Calculated properties

| Formula | Space group | System | Functional | Remark | Elastic Debye temperature [K] | experiment |
|---|---|---|---|---|---|---|
| LiCaFeO3 | C2 | - | rigid-ion Morse (force field) | - | 585.3 | - |
| Ag2Zn2AlGaSe6 | P1 | - | GGA-PBEsol | - | 233.5 | - |
| Nb2MoSiGe5 | C2 | - | GGA-PBEsol | - | 519.9 | - |
| Hf2RuNiBi2 | I-42d | - | r²SCAN | - | 269.7 | - |
| TaMn2Ga | Fm-3m | - | r²SCAN | - | 329.4 | - |
| GeSi4 | I41/amd | - | r²SCAN | - | 567.7 | - |
| Sr2Ca3Pt2 | C2/m | - | GGA-PBEsol | - | 185.1 | - |
| rock-salt tin selenide | Fm-3m | started as Pmmn | rev-vdW-DF2 | - | 247.2 | SnSe (orthorhombic distorted rock salt, Pnma): Debye temperature 188 K (300 K) |
| Ca2MnSbO6 | C2/m | - | GGA-PBEsol | not the ground state | 529.0 | - |
| Ga4AlB3P8 | Pmm2 | - | PET-OMat-S (machine-learned potential) | - | 542.2 | - |
| V5Tl | Cmmm | - | r²SCAN | - | 409.8 | - |
| Sn2Si4C3Ge3 | Pmm2 | - | MACE-MPA-0 (machine-learned potential) | - | 376.2 | - |
| RbCaLuF6 | P-6 | - | GGA-PBEsol | - | 351.2 | - |
| Pt3NiGe4 | Pm | - | r²SCAN | - | 304.5 | - |
| CdGeTeO6 | P312 | - | r²SCAN | - | 454.5 | - |
| TiSn2 | Fddd | - | GGA-PBEsol | - | 274.2 | - |
| Hf2CrAg | P4/mmm | - | GGA-PBEsol | - | 233.9 | - |
| Sr2MnWO6 | P21/c | - | GGA-PBEsol | not the ground state | 402.1 | - |
| CoAsO4 | Pnc2 | - | rev-vdW-DF2 | - | 766.5 | - |
| YAgAl | Imm2 | - | HSE | - | 339.7 | - |
| K2BrI | P4/mmm | - | GGA-PBEsol | - | 149.0 | - |
| La6In3PSe2 | C2/m | - | GGA-PBEsol | - | 212.6 | - |
| ZrRu3Ge2Si2 | Pm | - | GGA-PBEsol | - | 261.9 | - |
| Mg3Cd2ZnSe6 | P3m1 | - | GGA-PBEsol | - | 214.1 | - |
| MgZn3Hg2S6 | P1 | - | HSE | - | 265.4 | - |
| YAl3O6 | R-3 | - | r²SCAN | - | 776.4 | - |
| PtPd2Al | P4/mmm | on the lattice of PtPd2In | GGA-PBEsol | - | 278.9 | - |
| Nb2MoNi | P4/mmm | - | GGA-PBEsol | - | 353.2 | - |
| LaRuAl | C2/m | - | GGA-PBEsol | - | 265.8 | - |
| Si13C | Imm2 | - | MACE-MPA-0 (machine-learned potential) | - | 542.9 | - |
| GaAl5P4As2 | Cm | - | GFN1-xTB (tight binding) | - | 403.6 | - |
| Zr4PSe5 | C2/m | - | GGA-PBEsol | - | 321.1 | - |